Computed values

formula & system & theory & remark & result \\
\hline
Si–O scission by HF(aq) in [SiF$_{3}$-OB(OH)$_{3}$]⁻ (borosilicate glass model) & extra explicit waters: 3, etchant: 1 M, mechanism: associative & ωB97M-V/SMD//B3LYP-D4 & this method missed its lab check & Gibbs free energy of activation ΔG‡ at 25 °C for the greatest climb from the reactants or any previously reached minimum 23.5 kJ mol⁻¹; log10(k$_{Eyring}$/s⁻¹) per bond at 25 °C with 1 mol/L etchant 8.7 \\
the aqueous cleavage of the Si-Si bond of SiH-Si across the dimer of a nine-atom cage cut from Si(100) and capped with H (a cluster model of silicon) by F⁻ & 3 further explicit waters, etchant at 1 mol/L, associative path & r²SCAN-D4/SMD//B3LYP-D4 & this method missed its lab check & Gibbs free energy of activation ΔG‡ at 25 °C for the greatest climb from the reactants or any previously reached minimum 79.6 kJ mol⁻¹; log10(k$_{Eyring}$/s⁻¹) per bond at 25 °C with 1 mol/L etchant -1.2 \\
aqueous cleavage of the Si-N bond of SiH-NH at a corner of the cage Si4(NH)6, whose other corners bear H (a cluster model of silicon nitride) by water & +3 explicit H2O, pure H2O, direct, no adduct, not the lowest path found & LC-ωPBE-D3(BJ)/SMD//B3LYP-D4 & this method missed its lab check; ωB97M-V's Si-N barriers are far below those from measured etch rates & Gibbs free energy of activation ΔG‡ at 25 °C for the greatest climb from the reactants or any previously reached minimum 73.1 kJ mol⁻¹ \\
the aqueous cleavage of the Nb-N bond of NbO(OH)2-NHNbO(OH)2 (a cluster model of the oxidised surface of a nitride of Nb) by HCl & 3 further explicit waters, etchant at 1 mol/L, its parts already together, a path on which the metal first binds the new group & LC-ωPBE-D3(BJ)/SMD//B3LYP-D4 & this method missed its lab check; rough, as its top isn't a saddle; the metal has fewer neighbors than in many solids, so may react far more easily than its film; the metal may hold too few waters; ωB97M-V's barriers on metals are below measured ones; forms with a further bridge, which can be much lower, were left out & Gibbs free energy of activation ΔG‡ at 25 °C for the greatest climb from the reactants or any previously reached minimum 33.7 kJ mol⁻¹; log10 of the Eyring rate constant per bond (s⁻¹) at 25 °C and 1 M preassociated etchant 6.9 \\